When tetragonal PbSeTh (P4/nmm) is calculated with DFT (r2SCAN), the logarithmic moment ω_log of the Eliashberg spectral function at the r2SCAN level is 10.8 meV and the electron–phonon coupling constant times mean square phonon energy in r2SCAN is 32 meV².
When orthorhombic B2MoTiV (Pmc21) is calculated with DFT (r2SCAN), the logarithmic moment ω_log of the Eliashberg spectral function at the r2SCAN level is 37.3 meV and the electron–phonon coupling constant times mean square phonon energy in r2SCAN is 297 meV².
When orthorhombic BCuPt2 (Cmcm) is calculated with DFT (r2SCAN), the logarithmic moment ω_log of the Eliashberg spectral function at the r2SCAN level is 14.3 meV and the electron–phonon coupling constant times mean square phonon energy in r2SCAN is 178 meV².
We ran DFT (r2SCAN) on tetragonal H2NaPd2 (I4/mmm) and found that its logarithmic moment ω_log of the Eliashberg spectral function at the r2SCAN level is 29.6 meV, its clean-limit London penetration depth (r2SCAN) is 49 nm, its clean-limit coherence length (r2SCAN) is 126 nm, its spread of SC gap Δ(k) over the FS, r2SCAN is 175 % and its electron–phonon coupling constant times mean square phonon energy in r2SCAN is 1630 meV².
We ran DFT (r2SCAN) on tetragonal LuRu2Si2 (I4/mmm) and found that its logarithmic moment ω_log of the Eliashberg spectral function at the r2SCAN level is 18.4 meV and its electron–phonon coupling constant times mean square phonon energy in r2SCAN is 218 meV².
We ran DFT (r2SCAN) on cubic H6LuNaRh (F-43m) and found that its logarithmic moment ω_log of the Eliashberg spectral function at the r2SCAN level is 46.5 meV, its clean-limit London penetration depth (r2SCAN) is 73 nm, its clean-limit coherence length (r2SCAN) is 781 nm and its electron–phonon coupling constant times mean square phonon energy in r2SCAN is 4316 meV².
When hexagonal B2CdLi2 (P-6m2) is calculated with DFT (r2SCAN), the logarithmic moment ω_log of the Eliashberg spectral function at the r2SCAN level is 30.2 meV, the clean-limit London penetration depth (r2SCAN) is 46 nm, the clean-limit coherence length (r2SCAN) is 252 nm, the spread of SC gap Δ(k) over the FS, r2SCAN is 225 %, the electron–phonon coupling constant times mean square phonon energy in r2SCAN is 2009 meV² and the superconducting thermodynamic critical field Bc at T = 0 K is 22 mT.
When hexagonal ScTc4Zr (P63mc) is calculated with DFT (r2SCAN), the logarithmic moment ω_log of the Eliashberg spectral function at the r2SCAN level is 14.6 meV, the clean-limit London penetration depth (r2SCAN) is 76 nm, the clean-limit coherence length (r2SCAN) is 13 nm, the spread of SC gap Δ(k) over the FS, r2SCAN is 26 %, the electron–phonon coupling constant times mean square phonon energy in r2SCAN is 363 meV² and the depairing critical current density in the clean limit is 140 MA/cm².
When NaThRuH6 (F-43m) is calculated with DFT (r2SCAN), the logarithmic moment ω_log of the Eliashberg spectral function at the r2SCAN level is 22.5 meV, the clean-limit London penetration depth (r2SCAN) is 102 nm, the clean-limit coherence length (r2SCAN) is 598 nm and the electron–phonon coupling constant times mean square phonon energy in r2SCAN is 2212 meV².
We ran DFT (r2SCAN) on orthorhombic As2P3SSn6 (Cmmm) and found that its logarithmic moment ω_log of the Eliashberg spectral function at the r2SCAN level is 13.4 meV, its clean-limit London penetration depth (r2SCAN) is 41 nm, its clean-limit coherence length (r2SCAN) is 116 nm, its spread of SC gap Δ(k) over the FS, r2SCAN is 32 % and its electron–phonon coupling constant times mean square phonon energy in r2SCAN is 225 meV².
We ran DFT (r2SCAN) on tetragonal AlLi3 (I4/mmm) and found that its logarithmic moment ω_log of the Eliashberg spectral function at the r2SCAN level is 19.0 meV, its clean-limit London penetration depth (r2SCAN) is 47 nm, its clean-limit coherence length (r2SCAN) is 350 nm, its spread of SC gap Δ(k) over the FS, r2SCAN is 22 % and its electron–phonon coupling constant times mean square phonon energy in r2SCAN is 351 meV².
We ran DFT (r2SCAN) on orthorhombic B4Rh3Ru2Sr2 (Fmmm) and found that its logarithmic moment ω_log of the Eliashberg spectral function at the r2SCAN level is 22.2 meV, its clean-limit London penetration depth (r2SCAN) is 76 nm, its clean-limit coherence length (r2SCAN) is 128 nm, its spread of SC gap Δ(k) over the FS, r2SCAN is 83 % and its electron–phonon coupling constant times mean square phonon energy in r2SCAN is 610 meV².